Simulation summary

Task: estimate the HSE06 result for a neutral nickel vacancy (5-fold site) in HfNi2Si2 (P4/nmm) (40-atom supercell).
Answer: N(E) within ~0.4 eV of EF 0.355 states/eV per atom